Computed values

According to HSE06, a neutral Y vacancy (next to 3 Ge) in Y8AuGe5 [I-4] (28-atom cell, from the pure elements) (remark: doubtful: it includes the strain energy of another functional's geometry) has an E_f of 3.1 eV.
According to optB86b-vdW, a tellurium atom occupying a selenium lattice site (TeSe) (4-fold site) in CuBiSe2 (copper bismuth selenide) [#62] (site fraction 1/16) (remark: doubtful: it includes the strain energy of another functional's geometry) has a ΔE_sub of 0.4 eV.
According to AM05, MnBi2GeS6 [#146] (remark: not the ground state; doubtful: the moment doesn't fit the electron count, so bands are partly filled on this k-mesh) has a largest on-site spin moment of 3.008 Bohr magnetons.
At the HSE06 level, Co3AgCu2 [P3m1] shows a computed VBM–CBM gap of 0.0 eV.
At the SevenNet-l3i5 (machine-learned potential) level, the Rh-Al compound RhAl8 [#139] shows a heat of formation of -0.2 eV atom⁻¹.
At the PBEsol level, Sc3Ga4Ge2 (scandium gallium germanide) [#189] shows a compression modulus of 88 GPa.
According to vdW-DF3-opt1, the (001) surface of Ca2BiF [P21/c] (6.9 Å film) has a computed Eg^dir of 0.872 eV.
At the PBEsol level, the (010) surface of ZnBi2F8 [C2/m] (7.3 Å film) shows a VBM depth below vacuum of 7.7 eV.
At the PET-OMat-S (machine-learned potential) level, the Ta-Mo compound Ta5Mo [#123] (remark: without LO-TO splitting) shows a highest-frequency Γ mode without LO–TO splitting of 201 1/cm.
At the BEEF-vdW level, BaFeP (barium iron phosphide) [#129] shows a near-Fermi-level density of states (DOS, window half-width ≈ 0.2 eV) of 0.783 states/eV per atom.
According to r2SCAN+D3(BJ), a neutral Tl vacancy in Rb2KTlI4 [P2/m] (32-atom cell, from the pure elements) (remark: doubtful: it includes the strain energy of another functional's geometry) has an E_f of 2.5 eV.
At the HSE06 level, Mg5VO6 (magnesium vanadium oxide) [#12] shows a computed largest energy gap near the Fermi level of 3.058 eV, a computed HOMO-LUMO gap of 3.058 eV and a largest on-site spin moment of 2.391 Bohr magnetons.
According to r2SCAN, a neutral carbon monovacancy (VC) (site 2 of 2) in Nb2CN [#156] (32-atom host supercell) has a near-Fermi-level density of states (DOS, window half-width ≈ 0.4 eV) of 0.382 states/eV per atom.
According to HSE06, neutral antisite sulfur on the molybdenum sublattice (SMo) in TiMo2TaS8 (titanium molybdenum tantalum sulfide) [#187] (36-atom cell, μi = μi(pure element)) (remark: doubtful: it includes the strain energy of another functional's geometry) has an E_f of 6.1 eV.
According to r2SCAN, the (10-10) face of MgCuSb (magnesium copper antimonide) [#186] (slab thickness = 3.7 Å) has a mean distance to the closest neighbouring atom of 2.587 angstrom, a z_max − z_min of the slab's atomic positions of 3.446 angstrom and a minimum distance between any two atoms of 2.488 angstrom.
At the r2SCAN level, a sulfur atom occupying a nitrogen lattice site (SN) (5-fold site) in Mg3N2 (magnesium nitride) [#194] (site fraction 1/28) (remark: doubtful) shows a ΔE_sub of 1.4 eV.